Calculated properties

Calculations on La$_4$N$_2$Se$_3$ in Pnnm with HSE06@PBE yield a calculated band gap of 2.02 eV.
With RPBE, we obtain for BaIn$_2$P$_2$ in P6$_3$/mmc (remark: without LO-TO splitting) an ω$_{max}$(Γ) of 252 cm-1.